Simulation summary

- MoW2 in P-3m1, same cell size and shape as TiW2: PBEsol resistivity times mean free path, ρλ (in the basal plane) 7.439 10⁻¹⁶ Ω m², resistivity times mean free path, ρλ (along c) 7.310 10⁻¹⁶ Ω m²
- SrCaMn2Bi4 in P4mm: PBE (remark: not the ground state) spin polarisation near the Fermi level -26.64 %, largest spin moment on one atom 3.779 μB
- VIrSi2 in Pmc21, (001) biaxial strain, ε = -1%: rev-vdW-DF2 density of states within about 0.2 eV of the Fermi level 0.502 states/eV per atom
- GeSi3O8 in C2/m: PBE formation energy -2.33 eV per atom
- Cu4In3AlO8 in P2/m, at 6 gigapascals: r2SCAN volume 12.3 Å³ per atom
- NaAg2PS4 in P-42c: r2SCAN electron effective mass 0.28 electron masses
- MnSbS3 in R-3, -2.4% biaxial strain in the (0001) plane, other dimensions held: vdW-DF-C09 magnetic moment 0.00 μB per atom
- LaRh2As2 in P4/nmm: vdW-DF density of states within about 0.2 eV of the Fermi level 0.811 states/eV per atom